[RPBE//r2SCAN+rVV10] Cl/Si(001)-(2×1) with rebonded SB-type steps, reaction SiH3(g) + Cl* → SiH3Cl(g) (abstraction by a radical) at a surface Si atom that is rebonded to a step, 4.73 nm² cell (remark: not checked against measurements; an electron probably moves on adsorption; the surface has already gained unpaired spins): adsorption energy before reaction (negative if bound) = 0.04 eV
[HSE06-D3(BJ)//r2SCAN+rVV10] (101)-oriented α-cristobalite SiO2 with 4.9 single surface silanol groups per square nanometer, etch step (*NH)(*O)2SiF + CH3F(g) → (*NH)(*O)SiF2 + *OCH3 (CH3F breaking the Si-O back bond; NH in place of one of the site's O neighbours), 1.63 nm² cell (remark: not checked against measurements): adsorption energy before reaction (negative if bound) = -0.41 eV, reaction energy (from the separated reactants to the product) = 1.11 eV, reaction energy (from the separated reactants to the product, at the best site found) = 0.35 eV